First-principles data

AgCu₂In₅ (space group Cm), -2.4% biaxial strain in the (001) plane, other dimensions held | r²SCAN+SOC (remark: doubtful: the k-mesh, or the interpolation on it, may be too coarse) | DOS within ~0.2 eV of EF 0.301 states/eV per atom
UPdAl (space group P-62m) | BEEF-vdW | DOS within ~0.2 eV of EF 1.685 states/eV per atom | DOS spin polarization near EF 60.16 % | maximum site-projected spin moment 2.277 μ_B
YbMnIn₅ (space group P4/mmm) | WC+SOC | DOS within ~0.2 eV of EF 0.886 states/eV per atom | maximum site-projected spin moment 3.232 μ_B
bismuth phosphide (BiP) (space group P2₁/m), at 0.5 GPa | r²SCAN | DOS within ~0.2 eV of EF 0.348 states/eV per atom | average electron speed at the Fermi level 9.502 10⁵ m/s | enthalpy with the C2/m phase taken as zero 21.38 meV atom⁻¹
FeAg₂CuO₄ (space group P2/m), +6.75% shear strain between [010] and [001] | PBEsol | DOS within ~0.2 eV of EF 0.491 states/eV per atom | DOS spin polarization near EF -52.30 % | maximum site-projected spin moment 1.475 μ_B | strain energy 3.664 meV atom⁻¹ | shear stress σs 1.487 GPa
Mo₂Co (space group I4/mcm) | BEEF-vdW | DOS within ~0.2 eV of EF 1.123 states/eV per atom
vanadium disulfide (VS₂) (space group R-3m) | LDA (remark: not the ground state; doubtful) | DOS within ~0.2 eV of EF 0.730 states/eV per atom | average electron speed at the Fermi level 3.050 10⁵ m/s
TiAu₂Zn (space group P4/mmm), on the lattice of TiAu2Al | PBEsol | DOS within ~0.2 eV of EF 0.675 states/eV per atom | average electron speed at the Fermi level 4.872 10⁵ m/s | DOS spin polarization near EF 14.20 % | maximum site-projected spin moment 0.661 μ_B
1T-palladium diselenide, -2.4% uniaxial strain along [0001] | WC | DOS within ~0.2 eV of EF 0.411 states/eV per atom | average electron speed at the Fermi level 5.318 10⁵ m/s
Heusler LuNi2Sn (space group Fm-3m), on the lattice of UNi2Sn | r²SCAN | DOS within ~0.2 eV of EF 0.626 states/eV per atom | average electron speed at the Fermi level 4.059 10⁵ m/s | maximum site-projected spin moment 0.000 μ_B
VReS4 (space group Cm), at 4 GPa | HSE06+D3(BJ) (remark: doubtful: differences from other cells or methods may come from unequal k-meshes, smearings or other settings) | DOS within ~0.2 eV of EF 0.287 states/eV per atom
PtCoGeSi (space group P4mm) | r²SCAN | DOS within ~0.2 eV of EF 0.593 states/eV per atom | average electron speed at the Fermi level 3.241 10⁵ m/s | Hill-averaged shear modulus GH 53.33 GPa | aggregate Young's modulus Y (VRH) 145.5 GPa | second-order elastic constant C11 187.9 GPa | second-order elastic constant C12 167.3 GPa